Calculated properties

a-SiO$_{2}$ slab with 4.1 surface OH per nm², reaction O-H* + MoO2Br2 → O-MoO2Br* + HBr at a full inhibitor layer of acetic acid (bound by AcOH + OH* → C2H3O2* + H2O; 3.4 per nm²), 1.45 nm² cell / optB88-vdW//r2SCAN+rVV10 (remark: not checked against measurements; one patch of a glass that a learned potential made; the slab has a lower form) / ΔE$_{TS}$ (vs. separated reactants) 0.62 eV / ΔE‡ (from the adsorbed state) 1.53 eV / increase in TS energy caused by the inhibitor, relative to the uninhibited surface, each at its best site 0.62 eV / final-state energy with products adsorbed, relative to reactants at infinite separation -0.38 eV / reaction energy between isolated reactants and isolated products 0.01 eV